First-principles data

1. tetragonal KNiCrF₆ (P4mm): r²SCAN+U calculated density 3.56 g/cm³, formation energy ΔE_cp relative to the most competing phases 62 meV/atom
2. trigonal LiYTe₂ (P-3m1): DFT (r2SCAN) calculated density 5.03 g/cm³, formation energy ΔE_cp relative to the most competing phases -30 meV/atom, cohesive energy per atom 4.10 eV atom⁻¹